With B3LYP-D4/C-PCM with no outer waters, we obtain for [Fe(C₃H₃NS)(H₂O)₅]3+ in water (octahedral, sextet, ligand bound by 1 ring N; ligand, in any protonation state: thiazole) an O–H bond length for the most positively charged H of 0.974 angstrom, a ZPVE of 474.5 kJ mol⁻¹ and a CN of Fe of 6.
With scalar-relativistic PBE0, we obtain for the Cd–Sb pair (neutral atoms, isolated) (lowest state found, referenced to the free atoms) (remark: not checked against measurements) a pair interaction energy at an interatomic distance of 0.35 Å of 9152.6 eV, a pair interaction energy at an interatomic distance of 0.4 Å of 6352.5 eV, a pair interaction energy at an interatomic distance of 0.45 Å of 4613.8 eV, a pair interaction energy at an interatomic distance of 0.5 Å of 3437.5 eV, a pair interaction energy at an interatomic distance of 0.6 Å of 1955.4 eV and a pair interaction energy at an interatomic distance of 0.7 Å of 1131.5 eV.